compound, space group, case, theory, result
MgCrF5, C2/c, spins parallel, LDA, magnetic moment 0.43 μB per atom
Sr2CuO2I, R-3m, -0.8% biaxial strain in the (0001) plane, sX-LDA, calculated smallest direct gap 3.633 eV
ordered Hf0.5Zr0.5SnSe4, P3m1, -, r2SCAN0, calculated smallest direct gap 2.563 eV
Au2In2Bi, P3m1, on the lattice of Au2In2Sb, HLE17, density of states within about 0.2 eV of the Fermi level 0.400 states/eV per atom
Cu2HgSiTe3S, Pc, -, HSE06, mean distance from the Hg site to its 4 nearest neighbours 2.840 Å
Cu2InSeS2, Cc, -, r2SCAN, formation energy -0.51 eV per atom
Gd4BiSbN4, P4/mmm, -, PBEsol, formation energy -0.93 eV per atom
WMo2Ni, R-3m, -, HSE06, density of states within about 0.2 eV of the Fermi level 0.656 states/eV per atom; mean Fermi velocity 5.512 10⁵ m/s